DFT results

hydrogenated amorphous silicon carbide (SiC:H) with 42% H (modelled as Si40C44H60), reaction Si-C + CH3OH → Si-OCH3 + H-C of one molecule with one Si-C bond, at one 1.89 Å bond picked for a low product, with the attacked Si bonded to 4 C, and the leaving C to 1 H and 3 Si at angles of 84°, 113° and 116° to the bond, at the transition state; r2SCAN+rVV10 (remark: the glass is a bond-switching model); Bader charge on Si at the site of attack 2.71 e; QTAIM charge of the leaving C atom -1.83 e; AIM charge on the oxygen atom from the reactant molecule -1.30 e; net atomic charge of the transferred H from Bader analysis 0.63 e